DFT results

m-zirconium oxide, Fe on the Zr site (Fe_Zr), charge 0, spin 2, about C1 symmetry, nucleus: Zr with 7 O at 2.04 to 2.27 Å, 3.15 Å from the atom with the most spin by HSE06 (remark: hardly checked against measurements for such a metal; the ground state is unsure; the isotropic part lacks core polarization) -> axial ⁹¹Zr hyperfine coupling b (A∥ = a + 2b) -0.66 MHz